Simulation summary

crystal & functional & remark & log₁₀(retention time/s) \\
\hline
HfO2:Nb (5 nm, uncomplexed Nb) on SiO2 (4.4 nm) & VASP (HSE06 single points, Freysoldt) & a lower limit & 14 \\